| compound | functional | remark | result |
|---|---|---|---|
| amorphous SiN0.724 (ρ = 2.717 g/cm³) | r²SCAN with HSE06's shift | a learned potential made the glass; this method failed a lab check: refractive index | refractive index at 633 nm 2.947 |
| amorphous niobium silicon titanium oxide (Nb0.55Si0.29Ti0.16O2.275) | r²SCAN+rVV10 | a learned potential made the glass | density 3.582 g/cm³; Young's modulus 69.0 GPa; mean coordination of the cations 5.01; mean bond length 1.861 Å; formation energy -2.92 eV/atom |
| amorphous zirconium titanium hafnium magnesium oxide (Zr0.47Ti0.31Hf0.11Mg0.11O1.89) | r²SCAN with HSE06's shift | a learned potential made the glass | computed Tauc gap 4.30 eV; refractive index at 633 nm 2.224 |
| amorphous AlHfLaON (15 at.% Al, 14.2 at.% Hf, 10.3 at.% La, 48.3 at.% O and 12.1 at.% N) | r²SCAN with HSE06's shift | a learned potential made the glass | computed Tauc gap 4.17 eV; refractive index at 633 nm 2.062 |
| amorphous silicon aluminum magnesium oxide (Si0.42Al0.34Mg0.24O1.59) | r²SCAN+rVV10 | a learned potential made the glass | density 2.753 g/cm³; Young's modulus 99.7 GPa; mean coordination of the cations 4.34; mean bond length 1.801 Å; formation energy -3.04 eV/atom |
| amorphous GeSi5Se4 | r²SCAN | a learned potential made the glass | static dielectric constant 9.62 |
| amorphous hafnium lead silicon oxide (Hf0.65Pb0.25Si0.1O1.75) | r²SCAN with HSE06's shift | a learned potential made the glass | computed Tauc gap 3.77 eV; refractive index at 633 nm 2.126 |
| amorphous SiON (35.3 at.% Si, 53.1 at.% O and 11.7 at.% N) | r²SCAN | a learned potential made the glass | static dielectric constant 4.60 |
| amorphous Fe75B14Co11 | r²SCAN | a learned potential made the glass | density 7.564 g/cm³; mean coordination 12.4; mean bond length 2.505 Å; formation energy 0.0481 eV/atom |
| amorphous Ti85Al15 oxide | r²SCAN | a learned potential made the glass | static dielectric constant 26.7 |
| amorphous Ge-Se-Te (38 at.% Se and 18 at.% Te, balance Ge) | r²SCAN with HSE06's shift | a learned potential made the glass; this method failed a lab check: Tauc gap, between like materials | computed Tauc gap 0.800 eV |
| amorphous silicon aluminum yttrium oxide (Si0.6Al0.23Y0.17O1.8) | r²SCAN with HSE06's shift | a learned potential made the glass | computed Tauc gap 6.75 eV; refractive index at 633 nm 1.599 |
| amorphous gallium tin zinc oxide (Ga0.46Sn0.44Zn0.1O1.67) | r²SCAN | a learned potential made the glass | static dielectric constant 13.1 |
| amorphous B-Y-O (cation ratio B:Y = 69:31) | r²SCAN | a learned potential made the glass | static dielectric constant 8.56 |
| amorphous tantalum lanthanum hafnium oxide (Ta0.45La0.37Hf0.18O2.04) | r²SCAN+rVV10 | a learned potential made the glass | density 7.637 g/cm³; Young's modulus 92.6 GPa; mean coordination of the cations 6.58; mean bond length 2.236 Å; formation energy -3.47 eV/atom |
| amorphous Zr-doped TiO2 (17 cation % Zr) | r²SCAN+rVV10 | a learned potential made the glass | density 4.314 g/cm³; Young's modulus 131 GPa; mean coordination of the cations 5.90; mean bond length 1.984 Å; formation energy -3.36 eV/atom |
| amorphous Te-Se-Ge (35 at.% Se and 20 at.% Ge, balance Te) | r²SCAN with HSE06's shift | a learned potential made the glass; this method failed a lab check: Tauc gap, between like materials | computed Tauc gap 0.963 eV |
| amorphous Ge33.5S66.5 | r²SCAN+D3 | a learned potential made the glass | formation energy -0.271 eV/atom |
| amorphous hafnium aluminum yttrium oxide (Hf0.69Al0.21Y0.1O1.845) | r²SCAN with HSE06's shift | a learned potential made the glass | computed Tauc gap 5.60 eV; refractive index at 633 nm 2.008 |
| amorphous Se-Ge-Te (32 at.% Ge and 8 at.% Te, balance Se) | r²SCAN with HSE06's shift | a learned potential made the glass | refractive index at 1550 nm 2.579 |
| amorphous silicon strontium yttrium oxide (Si0.42Sr0.29Y0.29O1.565) | HSE06 | a learned potential made the glass | computed gap with tail states 5.40 eV |
| amorphous Ge2S3 | r²SCAN with HSE06's shift | a learned potential made the glass | refractive index at 1550 nm 2.443 |
| amorphous Te-As-S-Ge-Sb (24 at.% As, 12.5 at.% S, 11.5 at.% Ge and 10 at.% Sb, balance Te) | a learned potential | - | density 5.029 g/cm³; number density 31.52 atoms/nm³; mean coordination 2.705 |
| amorphous S-Ge-As (28 at.% Ge and 27 at.% As, balance S) | r²SCAN+D3 | a learned potential made the glass | computed gap without tail states 1.83 eV |